DFT results

r²SCAN+rVV10 predicts that P-4m2 AlInAs2(100) [zincblende (110)] grown on R-3m KSmS2(10-14) has a separation work of 0.629 J m-2, a shortest distance across the interface of 2.33 Å and an interface dipole of 1.63 eV.
r²SCAN+rVV10 predicts that I4/mcm CoSn2(101) grown on R-3c LaAlO3(11-20), fit 3 (remark: this method failed a lab check: work of separation) has a separation work of 0.754 J m-2.
r²SCAN+rVV10 gives F-43m BN(110) grown on Ia-3 Ho2O3(110) a separation work of 1.93 J m-2, a shortest distance across the interface of 1.47 Å and an interface dipole of 3.05 eV.
r²SCAN+rVV10 predicts that Pm-3m TbZn(111) grown on Fm-3m SrCl2(111) (remark: this method failed a lab check: work of separation) has a separation work of 0.787 J m-2.
r²SCAN+rVV10 gives Cu(001) deposited on HfO2(210) (polar orthorhombic hafnia type) an interface distance d_int of 1.80 Å.
r²SCAN+rVV10 with HSE06 band edges predicts that F-43m GaSb(110) deposited on Fm-3m CaSe(100) has a valence band step from CaSe to GaSb of 1.46 eV and a conduction band step from CaSe to GaSb of -0.771 eV.
HSE06 gives Cd4Te2SeS in I-4 (carriers: holes) a m_h* in the lightest direction (HSE06) of 0.48 m_0, a HSE06-calculated hole mass m_h along the highest-mass direction of 0.80 m_0, an assured DOS mass m_d* for holes from HSE06 of 0.58 m_0, a p-type Fermi surface complexity factor calculated with the HSE06 hybrid functional of 0.8, an assured HSE06 complexity factor for holes of 0.8 and a minimum vertical separation between the two highest valence bands near the VBM (HSE06) of 0.03 eV.
r²SCAN+rVV10 predicts that Fm-3m TiN(100) grown on Pm-3m TlCl(110) (remark: this method failed a lab check: work of separation) has a separation work of 0.683 J m-2.
r²SCAN+rVV10 gives Fm-3m SrF2(111) grown on P4_2/nmc ZrO2(101) a separation work of 0.989 J m-2, a shortest distance across the interface of 2.11 Å and an interface dipole of -1.29 eV.
r2SCAN gives a (113) slab of TiW7 in No. 123 a surface energy γ of 3.68 J m-2.
r²SCAN+rVV10 with HSE06 band edges predicts that I4/mmm Ba2SnO4(001) covered by Pm-3m LuMg(100) (remark: this method failed a lab check: a barrier's change between two metals on one substrate) has a Φ_Bn of 0.131 eV and a Φ_Bp of 4.29 eV.
r2SCAN gives SrIn in No. 221 (partner: MgO(001), face: (0 0 1)) a work of adhesion to MgO(001) (r2SCAN) of 0.43 J m-2 and a r2SCAN ratio of work of adhesion on MgO(001) to work of cohesion of 0.26.
r²SCAN+rVV10 with HSE06 band edges gives P-43n Ag3PO4(100) deposited on Fm-3m PbSe(100), fit 2 a valence band step from PbSe to Ag3PO4 of -1.10 eV and a conduction band step from PbSe to Ag3PO4 of 0.357 eV.
r²SCAN+rVV10 with HSE06 band edges predicts that In2Se3-oct on GaS has a conduction band step from GaS to In2Se3-oct of -1.83 eV.
r²SCAN+rVV10 with HSE06 band edges predicts that P6_3mc BeO(11-20) deposited on F-43m YPtSb(110) has a valence band step from YPtSb to BeO of -5.22 eV and a conduction band step from YPtSb to BeO of 3.73 eV.
r²SCAN+rVV10 gives P6_3/mmc Ti2InN(0001) grown on Pnnm InS(101) (remark: this method failed a lab check: work of separation) a separation work of 3.58 J m-2.